| formula | system | theory | remark | minimum energy thermochemically required for the reaction at 0 K [eV] |
|---|---|---|---|---|
| the gas-phase dissociative electron attachment e⁻ + Ir(CO)3(NO) → Ir(CO)3⁻ + NO | - | ωB97M-V//ωB97X-D3(BJ) | not checked against measurements | -0.70 |
| gas-phase dissociative electron attachment e⁻ + GeMe4 → GeMe3 + CH3⁻ | - | B2GP-PLYP-D3(BJ)//ωB97X-D3(BJ) | not checked against measurements | 3.45 |
| the gas-phase ion-pair formation e⁻ + EtCOMe → CH3CO⁺ + C2H5⁻ + e⁻ | parent molecule: 2-butanone | PBE0-D3(BJ)//ωB97X-D3(BJ) | not checked against measurements | 10.87 |
| the gas-phase dissociative ionization e⁻ + SiH2(iPr) → SiH(iPr) + H⁺ + 2 e⁻ | - | CCSD(T)//ωB97X-D3(BJ) | not checked against measurements | 16.48 |
| O atom elimination from VO2Cl upon gas-phase electron capture to leave the VOCl⁻ anion | - | CCSD(T)//ωB97X-D3(BJ) | not checked against measurements; a large triples correction | 4.06 |
| H⁻ + CH2CFCH2 channel in DEA to gaseous CH3CF=CH2 | parent molecule: 2-fluoropropene | PBE0-D3(BJ)//ωB97X-D3(BJ) | not checked against measurements | 3.03 |
| H-atom loss on electron ionization of gaseous FeH(CO) (products: Fe(CO)⁺ + H + 2 e⁻) | - | CCSD(T)//ωB97X-D3(BJ) | not checked against measurements | 9.92 |
| gas-phase dissociative electron attachment e⁻ + PH2(NHMe) → PH2⁻ + NHMe | - | PBE0-D3(BJ)//ωB97X-D3(BJ) | not checked against measurements | 1.80 |
| gas-phase EI fragmentation pathway InCl2I + e⁻ → InCl2 + I⁺ + 2e⁻ | - | r2SCAN-D4//ωB97X-D3(BJ) | not checked against measurements | 12.94 |
| gas-phase dissociative electron attachment e⁻ + RuMe4 → RuMe3⁻ + CH3 | - | r2SCAN-D4//ωB97X-D3(BJ) | not checked against measurements | 1.80 |
| SH⁺ + La + 2e⁻ fragmentation channel of gas-phase La(SH) under electron ionization | - | B2GP-PLYP-D3(BJ)//ωB97X-D3(BJ) | not checked against measurements; spin-contaminated; an atom's spin-orbit lowering may be too small | 14.20 |
| gas-phase dissociative electron attachment e⁻ + GeH(OMe)2 → Ge(OMe)2 + H⁻ | - | r2SCAN-D4//ωB97X-D3(BJ) | not checked against measurements | 0.53 |
| I-atom loss on electron ionization of gaseous MoCl3I (products: MoCl3⁺ + I + 2 e⁻) | - | B2GP-PLYP-D3(BJ)//ωB97X-D3(BJ) | not checked against measurements | 11.22 |
| gas-phase dissociative electron attachment e⁻ + RuCpEt(CO) → RuCp(CO)⁻ + C2H5 | - | r2SCAN-D4//ωB97X-D3(BJ) | not checked against measurements | 1.52 |
| gas-phase ion-pair process e + CF3COOH → CF3CO2⁺ + H⁻ + e with the cation as an ion–neutral complex | parent molecule: trifluoroacetic acid | r2SCAN-D4//ωB97X-D3(BJ) | not checked against measurements | 11.49 |
| the gas-phase dissociative ionization e⁻ + CF3CHF → C2HF3⁺ + F + 2 e⁻ | parent molecule: 1,2,2,2-tetrafluoroethyl radical | B2GP-PLYP-D3(BJ)//ωB97X-D3(BJ) | not checked against measurements | 12.76 |
| gas-phase dissociative ionization e⁻ + toluene → C7H7⁺ (SMILES Cc1[c]cccc1) + H + 2 e⁻ | - | PBE0-D3(BJ)//ωB97X-D3(BJ) | - | 12.62 |
| gas-phase dissociative ionization e⁻ + BCl3(OMe2) → BCl3 + Me2O⁺ + 2 e⁻ | - | r2SCAN-D4//ωB97X-D3(BJ) | not checked against measurements | 9.93 |
| gas-phase dissociative ionization e⁻ + SiH(NMe2)2 → SiH(NMe2) + NMe2⁺ + 2 e⁻ | - | r2SCAN-D4//ωB97X-D3(BJ) | not checked against measurements; a ground state's spin is unsure; the ion is taken intact, though it has a lower isomer | 10.85 |
| F atom elimination from PtOF upon gas-phase electron capture to leave the PtO⁻ anion | - | CCSD(T)//ωB97X-D3(BJ) | not checked against measurements; a ground state's spin is unsure | 1.57 |
| gas-phase dissociative ionization e⁻ + Hf(tBu)(OMe)3 → Hf(OMe)3⁺ + tBu + 2 e⁻ | - | B2GP-PLYP-D3(BJ)//ωB97X-D3(BJ) | not checked against measurements | 8.85 |
| F⁻ production by DEA to gas-phase CdF2 with CdF as the neutral fragment | - | r2SCAN-D4//ωB97X-D3(BJ) | not checked against measurements | 1.13 |
| gas-phase dissociative ionization e⁻ + GaMe2(NHtBu) → GaMe(NHtBu)⁺ + CH3 + 2 e⁻ | - | r2SCAN-D4//ωB97X-D3(BJ) | not checked against measurements | 8.89 |
| H⁻ production by DEA to gas-phase RuH2(PF3)4 with RuH(PF3)4 as the neutral fragment | - | B2GP-PLYP-D3(BJ)//ωB97X-D3(BJ) | not checked against measurements | 2.60 |